compound; symmetry; system; functional; N(E) within ~0.2 eV of EF [states/eV per atom]; Fermi velocity averaged over the Fermi surface [10⁵ m/s]
CoAuSn2; P-3m1; on the lattice of CoCuSn2; GGA-PBE; 0.476; 7.007